First-principles data

We ran r²SCAN ΔSCF on r²SCAN+rVV10 geometries on a C atom (in C3H7Cl2Si; bonded to 3 H and C) of reacted Si(nPr)Cl3 (split into C3H7Cl2Si (on Cu) and Cl (on Cu)) on Cu(111) (clean surface) (coverage 1.14 per nm²) (remark: not checked against measurements; other products may be lower; the hole is probably overscreened in this small cell; a charge-transfer final state, so the main line may lie higher) and found that its core-level C 1s binding-energy shift (relative to C bonded to 3 H and C in gaseous Si(nPr)Cl3, after adding the adsorbate-free surface's work function) is -1.45 eV and its final-state (screening) part of the C 1s shift (relative to C bonded to 3 H and C in gaseous Si(nPr)Cl3, after adding the adsorbate-free surface's work function) is -1.53 eV.